First-principles data

r2SCAN gives ordered Mg0.5Zn0.5O (space group P3m1) a ΔHf of -2.30 eV atom⁻¹. WC gives AuSbV2O7 (space group C2) (remark: doubtful: it includes the strain energy of another functional's geometry) a ΔHf of -1.73 eV atom⁻¹.